* Ruddlesden-Popper strontium orthotitanate in I4/mmm: DFT-HSE06 (remark: doubtful) electron effective mass 0.61 m0
* hexagonal Sn2FeNb6 in P-62m: r²SCAN+rVV10 formation energy -0.1 eV atom⁻¹
* cubic CuCo4Ta in F-43m: BEEF-vdW (remark: doubtful) net magnetization 0.5 μ_B/atom
* orthorhombic USSe in Pnma, +1.5% axial strain in the [100] direction: DFT-r2SCAN mean atomic volume 22 Å^3/atom
* hexagonal TlLaSeTe in P-6m2: PET-OMat-S (machine-learned potential) VRH shear modulus G 14.96 GPa, Hill Young's modulus E_H 38.59 GPa, C11 51.67 GPa, C12 20.57 GPa, C13 20.66 GPa, C33 48.40 GPa
* monoclinic Au4K2AsP in C2, ordered variant in C2: DFT-HSE06 calculated bandgap energy 1.0 eV
* tetragonal In2NBi in P4/nmm: MS0 (remark: doubtful: it includes the strain energy of another functional's geometry) formation energy 0.3 eV atom⁻¹
* Tl2In2SbTe3 in Imm2: DFT-PBEsol formation energy -0.2 eV atom⁻¹
* InPd6Te in P4/mmm: optB88-vdW calculated bandgap energy 0.0 eV
* C22H24S4 in P-1: HSE06+D3(BJ) (remark: doubtful: the cell isn't fully relaxed) formation energy -0.1 eV atom⁻¹
* Co3Ga2Zn2 in R-3m: DFT-PBEsol formation energy -0.1 eV atom⁻¹
* cubic AgBC4N4 (silver tetracyanoborate) in P-43m: HSE06+BSE binding energy E_bind of the lowest momentum-direct exciton 1.853 eV, energy of the first bright exciton 4.406 eV, refractive index n at 589 nm with electron-hole interaction 1.666